Calculated properties

Task: estimate the Boltzmann equation in PET-MAD, on a structure that the potential relaxed and DFT didn't result for CsRb₂TlRe₄Se₁₀ (R3) (temperature: 300).
Answer: coherence fraction κC/κL at 300 K (MLIP, BTE) 67.00 %, MLIP-BTE ratio of four-phonon to total scattering for heat-conducting modes at T = 300 K 11.0 %, MLIP-BTE mean free path Λ50 at 50% thermal conductivity accumulation at 300 K 13.7 nm, lattice thermal conductivity κa at 300 K (Boltzmann transport, ML potential) 0.20 W m-1 K-1, MLIP-BTE κl ∥ b at 300 K 0.20 W m-1 K-1 and c-axis lattice thermal conductivity at 300 K from the Boltzmann transport equation with a machine-learned potential 0.20 W m-1 K-1

Task: estimate the r²SCAN result for Rh₃Ir₅Sb₈Se₆S₂ (P1).
Answer: shear modulus of elasticity 79 GPa and E-modulus 199 GPa